compound	symmetry	functional	remark	result
Mg4Ga5 intermetallic	C2/m	r2SCAN meta-GGA	-	volume-normalised absorption cross-section of a small spherical particle in water over 400–700 nm 6.4 μm²/μm³; volume-normalised absorption cross-section of a small spherical particle in water over 700–1350 nm 2.7 μm²/μm³
Sc5Ga2Bi2 intermetallic	Cmce	r2SCAN meta-GGA	-	Sc 3d PDOS per atom integrated over occupied states 1.8; centre of gravity of the occupied Sc 3d states with respect to the Fermi energy -1.78 eV; Ga 4s PDOS per atom integrated over occupied states 1.2; centre of gravity of the occupied Ga 4s states with respect to the Fermi energy -6.57 eV; Ga 4p PDOS per atom integrated over occupied states 2.8; centre of gravity of the occupied Ga 4p states with respect to the Fermi energy -2.03 eV
Sr8AsN4	C2/m	r2SCAN+rVV10	-	volume per atom 28 A^3/atom
yttrium platinum bismuth (YPtBi)	F-43m	r2SCAN+rVV10	-	solar absorptance αs (opaque) 54 %; visible light transmittance of a 10 nm film 20 %; average interband ε₂ between 800 and 2500 nm 11
TiNb15	Pm-3m	r2SCAN meta-GGA	metallic, and in good metals electrons carry most of the heat	bulk modulus divided by modulus of rigidity 6.97; vl 4.91 km s⁻¹; transverse sound velocity 1.70 km s⁻¹; mean sound speed 1.94 km s⁻¹; TD 220 K; minimum lattice thermal conductivity 0.67 W/m-K
LiTlY2S4	Cmcm	r2SCAN shifted to the HSE06 gap	-	na(589 nm) 2.58; nb(589 nm) 2.59; refractive index at 589 nm for light polarized along c 2.53
laurionite (lead hydroxide chloride)	-	r2SCAN shifted to the HSE06 gap	-	refractive index n (λ → ∞) 2.05; ε_inf 4.21; refractive index at 589 nm 2.11; optical anisotropy Δn in the long-wavelength limit 0.053; 589 nm birefringence 0.064; νd 23
W2FeB2	Immm	r2SCAN meta-GGA	-	single-crystal elastic constant C44 156 GPa; single-crystal elastic constant C55 270 GPa; single-crystal elastic constant C66 243 GPa
Mn4O7F	P21	HSE06 hybrid DFT	-	calculated lowest direct bandgap 0.34 eV
BaAgAuSiTe4	C2	r2SCAN + SOC	-	hole-band spin splitting 27 meV; magnitude of the conduction-band spin splitting 40 meV
Ca2FeO4 (calcium iron oxide)	Cmce	HSE06 hybrid DFT	-	calculated band gap Eg 0.0 eV
HgInSBr	P3m1	HSE06 hybrid DFT	-	calculated lowest direct bandgap 1.97 eV; calculated Eg^SOC 1.95 eV; calculated Eg^dir (with SOC) 1.95 eV
CuBrCl4	C2/c	r2SCAN+rVV10	-	in-plane effective electron mass m*e,∥ 6.2 m0; density-of-states mass of conduction electrons 7.3 m0; NC (300 K) 5e+20 cm⁻³; energy difference from the first conduction band to the next with the same spin 0.00 eV; hole eff. mass 4.2 m0; in-plane hole effective mass 3.1 m0
AgSnSb2Te4	P2/m	r2SCAN+rVV10	-	imaginary dielectric function ε2 (interband only) at 3 eV 9.2; imaginary dielectric function ε2 (interband only) at 5 eV 2.0
Tl2ReBr4Cl2	C2/m	r2SCAN+rVV10	-	net magnetic moment μ 0.0 μB per atom
Pr2O2IBr	P4mm	HSE06 hybrid DFT	4f levels left out	calculated lowest direct bandgap 4.89 eV; calculated Eg^SOC 4.54 eV; calculated Eg^dir (with SOC) 4.58 eV
Mn2Pd3Cu2 intermetallic	C2/m	r2SCAN meta-GGA	-	single-crystal elastic constant C44 68.5 GPa; single-crystal elastic constant C55 47.0 GPa; single-crystal elastic constant C66 73.8 GPa; single-crystal elastic constant C15 -33.0 GPa; single-crystal elastic constant C25 4.1 GPa; single-crystal elastic constant C35 29.9 GPa
Sr3La4Te8 (strontium lanthanum telluride)	C2/m	r2SCAN+rVV10	-	strontium 4d density of states at the Fermi energy per eV per strontium atom 0.25; lanthanum 5d density of states at the Fermi energy per eV per lanthanum atom 0.82; lanthanum 4f density of states at the Fermi energy per eV per lanthanum atom 0.12; tellurium 5s density of states at the Fermi energy per eV per tellurium atom 0.001; tellurium 5p density of states at the Fermi energy per eV per tellurium atom 0.042
Mg2RuIrP2 (magnesium ruthenium iridium phosphide)	Ibam	r2SCAN meta-GGA	-	volume-normalised absorption cross-section of a small spherical particle in water over 400–700 nm 13 μm²/μm³; volume-normalised absorption cross-section of a small spherical particle in water over 700–1350 nm 7.5 μm²/μm³
Ba2Nb2O7 (barium niobium oxide)	Cmc21	r2SCAN meta-GGA	-	single-crystal elastic constant C11 270 GPa; single-crystal elastic constant C12 45.0 GPa; single-crystal elastic constant C13 109 GPa; single-crystal elastic constant C22 113 GPa; single-crystal elastic constant C23 5.9 GPa; single-crystal elastic constant C33 104 GPa
Ca2Ni2Ge2N	C2/m	r2SCAN meta-GGA	-	heat of formation -0.6 eV per atom
MnSnF6 (manganese tin fluoride)	P312	r2SCAN+U	-	paramagnetic Curie–Weiss temperature -10 K
ScAu	Cmcm	r2SCAN meta-GGA	-	width of the hyperbolic frequency range 0.00 eV; average interband ε₂ between 800 and 2500 nm 42
CuInTi4Se8	R3m	r2SCAN meta-GGA	-	average net Bader charge per Cu atom 0.48 e; average net Bader charge per In atom 1.14 e; average net Bader charge per Ti atom 1.60 e; average net Bader charge per Se atom -1.00 e